DFT results

At the r2SCAN meta-GGA level, S_{O}-Ga_{Si} in quartz (silica) (#154) (minimum-energy configuration at every charge state) (remark: depends on the cell's size; not checked against measurements) shows a pressure derivative of the (+1/0) level position above the valence-band maximum of 156 meV/GPa and a pressure coefficient of the energy separation from the (+1/0) level up to the CBM of -63 meV/GPa.